unsupported 8-cation-layer HfO2 (112) slab cleaved from the tetragonal P42/nmc phase, planes indexed using lattice constants 3.6, 3.6, 5.2 Å, after adsorption of 3 HCl on each face of the 36 Å² cell; r2SCAN+rVV10 (remark: not checked against measurements; it may have no barrier to the lower form; sensitive to the arrangement of H; only metastable); mean cation Bader charge in cation layer 7 (counted from the face with the higher vacuum level) 2.66 e; mean cation Bader charge in cation layer 8 (counted from the face with the higher vacuum level) 2.62 e